Simulation summary

1. FePdNi4 (C2/m, #12), (100)-oriented surface, 7.5 Å slab: r2SCAN surface energy 2.38 J/m²
2. PbSnSSe (Cm, #8), (010)-oriented surface, 6.3 Å slab: HSE06 surface energy 0.39 J/m²
3. Au2SbTe (R-3m, #166), (11-20)-oriented surface, 8.1 Å slab: r2SCAN+SOC surface energy 0.54 J/m²
4. Al3AsSb2 (I-4m2, #119), (100)-oriented surface, 10.6 Å slab: PET-OMAD-S (machine-learned potential) surface energy 0.63 J/m²
5. MgCd3Te4 (Cm), (010) surface, 6.9 Å film: HSE06 surface energy 0.25 J/m²
6. Ca2HfO4 (Pbam, #55), (100)-oriented surface, 14.2 Å slab: HSE06 surface energy 1.49 J/m²
7. ordered In0.8Ga0.2As0.6Sb0.4 (R3m, #160), (11-20)-oriented surface, 8.7 Å slab: MACE-MPA-0 (machine-learned potential) surface energy 0.37 J/m²
8. SrAu2AgZn2 (P-3m1, #164), (11-20)-oriented surface, 6.7 Å slab: optPBE-vdW (remark: doubtful: it includes the strain energy of another functional's geometry) surface energy 0.81 J/m²